First-principles data

Q: What does DFT (r2SCAN) give for vanadium on the silver site in orthorhombic AgCNS (sublattice concentration 1/8) (remark: doubtful: it includes the strain energy of another functional's geometry)?
A: The substitution energy E_sub is -0.13 eV.

Q: What does SOGGA give for vanadium on the hafnium site in ScHf2N3 [P-3m1] (sublattice concentration 1/8)?
A: The N(E) within ~0.4 eV of EF is 0.277 states/eV per atom, the spin polarization ratio near the Fermi energy is -1.10 %, the net spin magnetic moment per cell is 1.414 Bohr magnetons and the largest on-site spin moment is 1.401 Bohr magnetons.